Computed values

Ti₂GaAl₆ (C2/m) by DFT-r2SCAN → real part of the dielectric function at 633 nm 0.67, ε″(633 nm) 33
C₁₃H₁₄Cl₂SiZr (P1̄) by r2SCAN+rVV10 → Pugh's ratio B/G 1.67, longitudinal elastic wave velocity (vl) 3.55 km s⁻¹, transverse speed of sound 2.05 km s⁻¹, mean sound velocity vm 2.27 km s⁻¹, ΘD 307 K, minimum lattice thermal conductivity 0.87 W m⁻¹ K⁻¹
LaY₅Mg₆ (Cmmm) by DFT-r2SCAN → ρλ along the worst axis 24.1 ×10⁻¹⁶ Ω m², transport spin polarisation 1 %
ScTe (P4/nmm) by r2SCAN+rVV10 → Drude plasma energy ħΩ_p 3.57 eV, root-mean-square Fermi velocity 4.48 ×10⁵ m/s, ρλ 18.3 ×10⁻¹⁶ Ω m², lowest plasma frequency ωp 1.73 eV, ħω_p (max) 4.20 eV, resistivity × MFP along the best axis 13.8 ×10⁻¹⁶ Ω m²
ScAlSi (P6̄2m) by DFT-r2SCAN → Al NQCC (absolute value) 1.79 MHz, highest ν_NQR(Al) 0.536 MHz
CaScAgAu (F4̄3m) by DFT-r2SCAN → absorptive part of the interband relative permittivity at 0.5 eV 51, absorptive part of the interband relative permittivity at 0.75 eV 14, absorptive part of the interband relative permittivity at 1 eV 6.8, absorptive part of the interband relative permittivity at 1.25 eV 5.6, absorptive part of the interband relative permittivity at 1.5 eV 7.1, absorptive part of the interband relative permittivity at 2 eV 7.2
Sc6Pd5Ge (Immm) by DFT-r2SCAN → mean Bader atomic volume of scandium 11.0 Å^3, mean Bader atomic volume of palladium 25.0 Å^3, mean Bader atomic volume of germanium 25.6 Å^3
Ta6W (R-3) by DFT-r2SCAN (remark: metallic, and in good metals electrons carry most of the heat) → Pugh's ratio B/G 2.90, longitudinal elastic wave velocity (vl) 4.31 km s⁻¹, transverse speed of sound 2.09 km s⁻¹, mean sound velocity vm 2.35 km s⁻¹, ΘD 269 K, minimum lattice thermal conductivity 0.70 W m⁻¹ K⁻¹
ScTi₂Cu₄ (I4/mmm) by DFT-r2SCAN → E_f -0.2 eV/atom
Ra3Mn2IrO9 (R-3m) by r2SCAN+U → nearest-neighbour Ir–O distance 1.95 Å, nearest-neighbour Mn–O distance 1.95 Å, nearest-neighbour Ra–O distance 2.93 Å
anti-bixbyite Mg₃Sb₂ by r2SCAN+rVV10 shifted to the HSE06 gap → direct absorption coefficient at 589 nm 0.0098 per μm, ideal PCE at 0.5 μm absorber thickness (direct transitions only) 9.4 %
KCuHfSeS₂ (Cmcm) by r2SCAN shifted to the HSE06 gap → index of refraction for a-polarized light (589 nm) 2.84, refractive index nb at 589 nm 2.51, refractive index for 589 nm light polarised parallel to the c-axis 3.21